DFT results

C8H10N4O2 in P-1
functional: r2SCAN+rVV10
hole mass (at 7° from [101]): 1.2 m_e
hole mass (at 18° from [110]): 13 m_e
hole mass (at 23° from [1−1−1]): 34 m_e

LiTiF5 in C2/c, no. 15
functional: DFT-r2SCAN
quadrupole coupling size (Ti): 49.3 MHz
highest NQR line (Ti): 10.6 MHz